Calculated properties

* monoclinic KCo(SeO4)2 in C2/m: r2SCAN+U shifted to the HSE06 gap refractive index at 589 nm in a direction 47° from the a axis 1.91, principal refractive index at 589 nm (axis inclined 41° to c) 1.91, refractive index at 589 nm for light polarized at 8° to b 1.94
* orthorhombic AgScSnS3 in Pnma: r2SCAN shifted to the HSE06 gap refractive index along the a axis at 589 nm 3.47, refractive index n_b at 589 nm 3.27, c-axis refractive index at 589 nm 3.30